When eulytite-type Bi4Ge3O12(110)/orthorhombic Y3GaO6(110) is calculated with r2SCAN+rVV10 with HSE06 band edges (remark: this method missed its lab check), the conduction band lineup (Bi4Ge3O12 measured from Y3GaO6) is -0.78 eV.
When the zinc sulfide ZnS [P6_3mc] is calculated with r²SCAN, the Fröhlich α (electrons) is 0.548 and the conduction-band polaron mass is 0.24 m0.
We ran r²SCAN on recoil-free γ-ray resonance absorption by iridium-193 in samarium iridium oxide Sm3IrO7 [Pm] and found that its quadrupolar splitting for Ir is 4.72 mm/s, its Ir-site V_zz is 27.7 ×10²¹ V/m² and its Ir quadrupolar asymmetry parameter η_Q is 0.82.
When the lutetium tantalum oxide Lu3TaO7 [C222_1] is calculated with r²SCAN, the conduction-band polaron mass is 4.4 m0.